Task: estimate the r2SCAN+rVV10 result for Cs2PtSe2 (Immm).
Answer: net moment 0.00 μB/atom

Q: What does r²SCAN give for CsPaO3 (cesium protactinium oxide) (C2/m)?
A: The net moment is 0.00 μB/atom.

Task: estimate the r²SCAN result for PrRh4Hg2B2 (praseodymium rhodium mercury boride) (P6/mmm) (remark: 4f moments left out).
Answer: net moment 0.00 μB/atom

Task: estimate the r2SCAN+rVV10 result for Pr2TeSe2 (I-42d) (remark: 4f moments left out).
Answer: net moment 0.00 μB/atom